First-principles data

crystal	symmetry	case	theory	remark	result
intermetallic AgZn3(10-10) surface	P63/mmc	-	r2SCAN	-	WF 4.25 eV
silver mercury indium selenide AgHgInSe3	C2221	temperature: 600, bands: hse06, carriers: electrons, doping: 19	strained cells' levels (r²SCAN, without spin-orbit coupling)	-	electron DP constant 2.5 eV
AsCdSbZn(11-1) surface	P21/c	-	r2SCAN	-	specific surface energy 0.43 J/m²
vanadium digermanide (VGe2)	P6222	(11-20) facet	r2SCAN	-	specific surface energy 1.29 J/m²
YCo3O6	P21/c	-	r2SCAN	-	formation energy from the elements -1.96 eV per atom
potassium lanthanum oxide K3La2O4	P-3m1	-	r2SCAN	-	bulk modulus K 45 GPa
Al3MgP5Si	C222	-	HSE06	-	calculated E_g 2.11 eV
Ag6Zn2Si	P-62m	-	r2SCAN	-	bulk modulus K 106 GPa
Ag2BeSiTe4	I-4	temperature: 300	Boltzmann equation in PBEsol	-	average lattice thermal conductivity at 300 K from the Boltzmann transport equation (PBEsol) 2.18 W/(m·K); PBEsol Boltzmann-transport lattice thermal conductivity κ_l along the lowest-κ direction at 300 K 1.91 W/(m·K); PBEsol-BTE phonon thermal conductivity anisotropy factor (maximum/minimum) at T = 300 K 1.21; mean relative phonon linewidth at 300 K (BTE, PBEsol) 2.03 %; relative contribution of phonon coherences to the lattice thermal conductivity at 300 K (BTE, PBEsol) 3.37 %
RbNbO3	R3m	-	r2SCAN	-	highest zone-centre vibrational wavenumber excluding the longitudinal-optical (LO) shift 609 cm⁻¹; dS/dΩ of the strongest Raman line within 120–400 cm⁻¹ 1781.8 10⁻⁹ per cm and steradian; peak area of the strongest Raman mode in the 120–400 cm⁻¹ region normalized to the area of the entire spectrum 29 %; total Raman dS/dΩ (non-LO modes, 120–400 cm⁻¹) 3873.6 10⁻⁹ per cm and steradian
SmInS3	Pnma	-	HSE06+D3	4f levels left out	calculated E_g 2.74 eV
copper zinc aluminum selenide CuZn2AlSe4	I-42m	carriers: electrons	a thermal average over PBEsol's bands (fitted to HSE06's)	-	electron conductivity mass m*_c from the HSE06 band structure 0.158 m₀